Calculated properties

Compound  Symmetry  System  Functional  Theoretical VBM–CBM gap [eV]  observed
TaSnS4  -  free-standing 2D crystal, same cell size and shape as TaSnSe4  LDA  0.00  -
wurtzite GaN  P63mc  -  GW (G0W0@LDA)  2.94  band gap 3.3 eV (wurtzite)
orthorhombic FeNiSSe  Pmm2, No. 25  (001) plane strained biaxially by +1%  rev-vdW-DF2  0.00  -
rhombohedral NbMoN2  R-3m, No. 166  same cell size and shape as ZrMoN2  PBE  0.00  -